{"formula": "BaCo(PO₄)₂", "sg": "R-3, no. 148", "case": "T/K = 600", "xc": "r2SCAN+U", "ω at 50% κph accumulation [cm-1]": 75, "ω at 90% κph accumulation [cm-1]": 352}
{"formula": "Ag₂ScInS₄", "sg": "I-4, no. 82", "case": "T/K = 300", "xc": "DFT-r2SCAN", "ω at 50% κph accumulation [cm-1]": 22, "ω at 90% κph accumulation [cm-1]": 90}
{"formula": "Sr₃Mg₂Cu₂P₄", "sg": "P-3m1, no. 164", "case": "T/K = 600", "xc": "DFT-r2SCAN", "ω at 50% κph accumulation [cm-1]": 70, "ω at 90% κph accumulation [cm-1]": 187}
{"formula": "Ba₃In₂O₆", "sg": "I4/mmm, no. 139", "case": "T/K = 300", "xc": "DFT-r2SCAN", "ω at 50% κph accumulation [cm-1]": 53, "ω at 90% κph accumulation [cm-1]": 356}
{"formula": "beta-calcium tetraborate", "case": "T/K = 600", "xc": "DFT-r2SCAN", "ω at 50% κph accumulation [cm-1]": 211, "ω at 90% κph accumulation [cm-1]": 700}
{"formula": "W₃MoSe₆S₂", "sg": "P3m1, no. 156", "case": "T/K = 600", "xc": "r2SCAN+rVV10", "ω at 50% κph accumulation [cm-1]": 80, "ω at 90% κph accumulation [cm-1]": 127}
{"formula": "Ni₇PtSi₈", "sg": "P-1, no. 2", "case": "T/K = 300", "xc": "DFT-r2SCAN", "ω at 50% κph accumulation [cm-1]": 60, "ω at 90% κph accumulation [cm-1]": 117}
{"formula": "Mn2(SO4)(OH)2", "sg": "C2/c", "case": "at 300 K", "xc": "r2SCAN+U", "ω at 50% κph accumulation [cm-1]": 60, "ω at 90% κph accumulation [cm-1]": 171}
{"formula": "europium fluorochloride", "sg": "P4/nmm, no. 129", "case": "T/K = 300", "xc": "DFT-r2SCAN", "ω at 50% κph accumulation [cm-1]": 56, "ω at 90% κph accumulation [cm-1]": 228}
{"formula": "AgScSnS₄", "sg": "Imma, no. 74", "case": "T/K = 600", "xc": "DFT-r2SCAN", "ω at 50% κph accumulation [cm-1]": 33, "ω at 90% κph accumulation [cm-1]": 165}
{"formula": "Dy3Au3Sb4", "sg": "I-43d", "case": "at 600 K", "xc": "DFT-r2SCAN", "ω at 50% κph accumulation [cm-1]": 24, "ω at 90% κph accumulation [cm-1]": 68}
{"formula": "Mn2SiO4", "sg": "Pnma", "case": "at 300 K", "xc": "r2SCAN+U", "ω at 50% κph accumulation [cm-1]": 65, "ω at 90% κph accumulation [cm-1]": 205}